compound, space group, case, functional, remark, result
La2CoCrO6, No. 148, -, DFT-r2SCAN, -, magnetization M 0.3 Bohr magnetons per atom
Ta8Ge, No. 139, -, DFT-HSE06, -, heat of formation -0.1 eV per atom
HfMo2Si3C6, No. 156, -, PET-OMat-S (machine-learned potential), -, G_Hill 62.65 GPa; Young's modulus (Voigt–Reuss–Hill average) 169.1 GPa; second-order elastic constant C11 306.8 GPa; second-order elastic constant C12 120.3 GPa; second-order elastic constant C13 113.5 GPa; second-order elastic constant C33 389.0 GPa
BaGdO6I, No. 149, -, DFT-r2SCAN, -, heat of formation -2.1 eV per atom
Ga4Al3As7, No. 146, at 6 GPa, GFN1-xTB (tight binding), -, atomic volume 21 A^3/atom
YAgCuIn, No. 216, -, DFT-PBEsol, -, min. optical phonon freq. at Γ (imag. as negative) 96.47 cm⁻¹
B20-type MnGe, -, +3% [001] uniaxial strain, PBEsol+DMFT, -, largest persistent d-electron local moment in the paramagnet 1.369 μ_B; largest unscreened (instantaneous) d-shell local moment 2.344 μ_B; mass enhancement m*/m 2.925
Ga4SiC4, No. 186, +1.5% equibiaxial strain in (0001), TASK, -, calculated band-gap energy 1.4 eV
LiY2Cu2, No. 127, at 2 GPa, HISS, doubtful, average DOS within approximately ±0.2 eV of the Fermi level 0.713 states/eV per atom
SrMoO3, Imma, +6.75% shear strain between [100] and [001], DFT-r2SCAN, -, mean nearest-neighbour distance 2.116 angstrom; d_min(O–first shell) 1.932 angstrom; maximum first-shell bond length around oxygen 2.053 angstrom
TbFe4Au, No. 216, -, DFT-PBEsol, -, magnetization M 2.5 Bohr magnetons per atom
Sc4NiPt3Cu4Sn4, No. 215, +2% equibiaxial strain in (001), DFT-r2SCAN, -, ρ 9.621 g cm⁻³; mean nearest-neighbour distance 2.761 angstrom; d_min(Sc–first shell) 2.769 angstrom; maximum first-shell bond length around scandium 3.347 angstrom; lattice strain perpendicular to the (001) planes -3.375 %